Simulation summary

In2SeS (C2/m), freestanding sheet, 1 layer; PBE+D3(BJ); electron affinity 3.74 eV
SrCaH4 (Pmc21), (010) surface, 13.9 Å film; BLYP+D3(BJ); electron affinity 0.45 eV
Ga6Te2SeS3, freestanding sheet; PBE (remark: doubtful); electron affinity 3.91 eV
NaN3 (C2/m), (100) surface, 14.8 Å film; LDA; electron affinity 1.76 eV
BaNCSCl(010) (P21/m), 4.6 Å film; RPBE; electron affinity 2.05 eV
NaCl-type MgSe(001), 5.4 Å film; LDA; electron affinity 3.36 eV
beta-Si3N4(0001), 4.4 Å film; HSE06@PBE; electron affinity 4.15 eV [experimental value: Si3N4 (amorphous): electron affinity = 2.1 eV]
WSeTe (P-3m1), sheet, 1 layer; rev-vdW-DF2 (remark: doubtful); electron affinity 3.99 eV
WMoS3Se (Cm), sheet, 1 layer; HSE06@PBE (remark: doubtful); electron affinity 3.87 eV
Cd2I2BrCl, freestanding sheet; r2SCAN; electron affinity 3.74 eV
SnGeS4 (P2/m), sheet, 1 layer; r2SCAN+D3(BJ); electron affinity 5.58 eV
PbCl2 (Fm-3m), (110) surface, 12.2 Å film; RPBE; electron affinity 2.98 eV
Ga2CS(11-20) (R3m), 7.0 Å film; PBE; electron affinity 4.20 eV
MgHgZnS3(11-20) (P3m1), 6.0 Å film; PBEsol; electron affinity 3.96 eV
CuP2(001) (P21/c), 13.7 Å film; PBE; electron affinity 5.23 eV
MoSSe (P63mc), freestanding sheet, 3 layers; HSE06@PBE (remark: doubtful); electron affinity 3.23 eV
LiNiO2(100) (C2/m), 9.6 Å film; PBE; electron affinity 6.33 eV
anatase HfO2(001), 13.2 Å film; PBE; electron affinity 2.40 eV [experimental value: HfO2 (phase not stated): electron affinity = 2.7 eV]
BaAg2S2(10-11) (P-3m1), 13.5 Å film; r2SCAN; electron affinity 3.71 eV
Sb2SSeTe, neutral S vacancy (V_S) in a sheet, 35-atom cell; PBE (remark: doubtful); electron affinity 4.66 eV
CdZn2S2Se(100) (I-4m2), 4.0 Å film; LDA; electron affinity 3.72 eV
wurtzite AlSb(10-10) (P63mc), 11.4 Å film; HSE06@PBE; electron affinity 3.55 eV [experimental value: AlSb (zincblende, F-43m): electron affinity = 3.65 eV]
w-BN (P63mc), (11-20) surface, 8.9 Å film; PBEsol; electron affinity 2.92 eV [experimental value: BN (cubic, F-43m): electron affinity = -0.3 eV]
In2Ga2AlP5(11-20) (R3m), 4.0 Å film; LDA; electron affinity 3.75 eV
Sb2SeTe2 (R-3m), sheet, 1 layer; PBE+D3(BJ) (remark: doubtful); electron affinity 4.02 eV
Bi4Te3Se3, sheet; HSE06; electron affinity 4.70 eV
Bi4PO4Cl(010) (C2/m), 3.8 Å film; PBE; electron affinity 3.27 eV
Hg2SeTe (P3m1), (11-20) surface, 8.9 Å film; PBEsol; electron affinity 4.46 eV
GaNbO4(010) (Cmmm), 10.0 Å film; HSE06@PBE; electron affinity 4.77 eV
trirutile MgSb2O6(100), 7.1 Å film; PBE; electron affinity 6.46 eV
Mo4Se5S3, freestanding sheet; PBE (remark: doubtful); electron affinity 3.74 eV
CaMgSi (Pnma), (010) surface, 6.6 Å film; PBEsol; electron affinity 3.67 eV